Calculated properties

r2SCAN meta-GGA gives a bismuth atom occupying a cobalt lattice site in CsCl-type CoTi (substituted fraction x = 1/16) a mean density of states in a window of roughly ±0.4 eV centred on E<sub>F</sub> of 0.727 states/eV per atom, a spin polarization around the Fermi energy of 60.95 % and a maximum spin magnetic moment on a single atom of 1.527 Bohr magnetons.

DFT-LDA predicts that Ag<sub>3</sub>AsO<sub>4</sub> (P-43n) has a mean density of states in a window of roughly ±0.4 eV centred on E<sub>F</sub> of 0.314 states/eV per atom.

HSE06 hybrid DFT gives a neutral strontium-site vacancy in Al<sub>2</sub>AgMgSr (Imm2) (25-atom supercell) a mean density of states in a window of roughly ±0.4 eV centred on E<sub>F</sub> of 0.427 states/eV per atom.

r²SCAN+SOC gives a neutral vanadium-site vacancy in V<sub>2</sub>NbC<sub>2</sub> (R-3m) (35-atom supercell) a mean density of states in a window of roughly ±0.4 eV centred on E<sub>F</sub> of 0.492 states/eV per atom.

r2SCAN meta-GGA predicts that a mercury atom occupying a gallium lattice site (4-fold site) in Ga<sub>3</sub>Pd<sub>4</sub>La<sub>2</sub>Si (C222) (substituted fraction x = 1/9) has a mean density of states in a window of roughly ±0.4 eV centred on E<sub>F</sub> of 0.532 states/eV per atom.

HSE06 hybrid DFT gives Ir<sub>2</sub>MgO<sub>6</sub> (P4<sub>2</sub>/mnm) a mean density of states in a window of roughly ±0.4 eV centred on E<sub>F</sub> of 0.237 states/eV per atom.

LDA (VWN) gives a platinum atom occupying an aluminum lattice site (next to 6 Al and 8 Ru) in Al<sub>3</sub>Ru<sub>2</sub> (I4/mmm) (16.7% Pt doping) a mean density of states in a window of roughly ±0.4 eV centred on E<sub>F</sub> of 0.435 states/eV per atom.

r²SCAN+SOC predicts that a palladium atom occupying a copper lattice site (site 3 of 3) in SnGa<sub>3</sub>Cu<sub>4</sub>Sr<sub>2</sub> (P-4m2) (12.5% Pd doping) has a mean density of states in a window of roughly ±0.4 eV centred on E<sub>F</sub> of 0.433 states/eV per atom.

WC predicts that In (P4<sub>1</sub>32) has a mean density of states in a window of roughly ±0.4 eV centred on E<sub>F</sub> of 0.428 states/eV per atom.

DFT (PBEsol) predicts that a hafnium atom occupying a niobium lattice site in cubic NbBaO<sub>3</sub> (substituted fraction x = 1/8) has a mean density of states in a window of roughly ±0.4 eV centred on E<sub>F</sub> of 0.263 states/eV per atom.

DFT-LDA predicts that Te substituting for P in MgCuPI (Pmm2) (25% Te) has a mean density of states in a window of roughly ±0.4 eV centred on E<sub>F</sub> of 0.376 states/eV per atom.

r²SCAN+SOC gives a tin atom occupying an indium lattice site in InRhIrTi (I-4m2) (substituted fraction x = 1/8) a mean density of states in a window of roughly ±0.4 eV centred on E<sub>F</sub> of 0.345 states/eV per atom.

DFT (PBEsol) gives a neutral Nb-on-V antisite (site 2 of 3) in NbVC (P3m1) (36-atom cell) a mean density of states in a window of roughly ±0.4 eV centred on E<sub>F</sub> of 0.614 states/eV per atom.

HSE06 hybrid DFT predicts that Pd<sub>2</sub>YbSi (Pnma) has a mean density of states in a window of roughly ±0.4 eV centred on E<sub>F</sub> of 0.429 states/eV per atom.

rev-vdW-DF2 gives a neutral gold-site vacancy (next to 4 Al and 8 Pd) in AlAu<sub>3</sub>Pd<sub>4</sub> (I4/mmm) (32-atom supercell) a mean density of states in a window of roughly ±0.4 eV centred on E<sub>F</sub> of 0.434 states/eV per atom.

WC gives AlCu<sub>3</sub> (P6<sub>3</sub>/mmc) a mean density of states in a window of roughly ±0.4 eV centred on E<sub>F</sub> of 0.308 states/eV per atom.

LDA (VWN) gives Tl<sub>2</sub>CuAgCl<sub>6</sub> (I4/mmm) a mean density of states in a window of roughly ±0.4 eV centred on E<sub>F</sub> of 0.243 states/eV per atom.

HSEsol predicts that a neutral oxygen interstitial defect in PtIr<sub>7</sub> (Fm-3m) (32-atom supercell) has a mean density of states in a window of roughly ±0.4 eV centred on E<sub>F</sub> of 0.791 states/eV per atom.

r2SCAN meta-GGA gives CuAg<sub>2</sub>Ta (P4/mmm) a mean density of states in a window of roughly ±0.4 eV centred on E<sub>F</sub> of 0.501 states/eV per atom.

HSE06 hybrid DFT predicts that TaZr<sub>2</sub>HfSe<sub>8</sub> (P2/m) has a mean density of states in a window of roughly ±0.4 eV centred on E<sub>F</sub> of 0.244 states/eV per atom.

AM05 predicts that a neutral Ru vacancy (8-fold site) in TiTaRu2 (Cmmm) (24-atom cell) has a mean density of states in a window of roughly ±0.4 eV centred on E<sub>F</sub> of 0.750 states/eV per atom.

DFT (PBEsol) gives Cu5Hg2Ga (Fmmm) a mean density of states in a window of roughly ±0.4 eV centred on E<sub>F</sub> of 0.242 states/eV per atom.

DFT (PBEsol) gives a neutral nickel-site vacancy (next to 6 Fe and 6 Ni) in Ni<sub>7</sub>Fe<sub>2</sub> (P-31m) (27-atom supercell) a mean density of states in a window of roughly ±0.4 eV centred on E<sub>F</sub> of 1.164 states/eV per atom, a spin polarization around the Fermi energy of -54.62 %, a net spin magnetisation per cell of 28.89 Bohr magnetons and a maximum spin magnetic moment on a single atom of 2.693 Bohr magnetons.

DFT (PBEsol) predicts that PtSi<sub>2</sub> (Pnnm) (remark: doubtful: the k-mesh, or the interpolation on it, may be too coarse) has a mean density of states in a window of roughly ±0.4 eV centred on E<sub>F</sub> of 0.316 states/eV per atom.

mBEEF predicts that Al<sub>2</sub>Ag<sub>3</sub>Sc (P6<sub>3</sub>/mmc) has a mean density of states in a window of roughly ±0.4 eV centred on E<sub>F</sub> of 0.362 states/eV per atom.

DFT-LDA gives Ni<sub>4</sub>Zr<sub>12</sub>Si<sub>11</sub>Ge (P1) a mean density of states in a window of roughly ±0.4 eV centred on E<sub>F</sub> of 0.506 states/eV per atom.

r2SCAN meta-GGA predicts that a neutral Al vacancy in VCr2AlB4 (Pmmm) (32-atom cell) has a mean density of states in a window of roughly ±0.4 eV centred on E<sub>F</sub> of 0.480 states/eV per atom.

HSE12s gives a tin atom occupying an aluminum lattice site (next to 6 Al and 6 Cu) in Al<sub>2</sub>Cu<sub>2</sub>Ni (R3m) (substituted fraction x = 1/14) a mean density of states in a window of roughly ±0.4 eV centred on E<sub>F</sub> of 0.292 states/eV per atom.

DFT (PBEsol) gives a cadmium atom occupying a gold lattice site in AuPd<sub>2</sub> (I4/mmm) (substituted fraction x = 1/9) a mean density of states in a window of roughly ±0.4 eV centred on E<sub>F</sub> of 1.145 states/eV per atom.

HSE06 hybrid DFT predicts that CoFePtNi (P2/m) has a mean density of states in a window of roughly ±0.4 eV centred on E<sub>F</sub> of 0.339 states/eV per atom, a spin polarization around the Fermi energy of -44.83 % and a maximum spin magnetic moment on a single atom of 3.418 Bohr magnetons.

r²SCAN+SOC gives Ru<sub>2</sub>SrGeAs (I4mm) a mean density of states in a window of roughly ±0.4 eV centred on E<sub>F</sub> of 0.470 states/eV per atom.

SG4 predicts that In substituting for Au in Zr2AuAg (I4/mmm) (1 in 8) has a mean density of states in a window of roughly ±0.4 eV centred on E<sub>F</sub> of 0.925 states/eV per atom.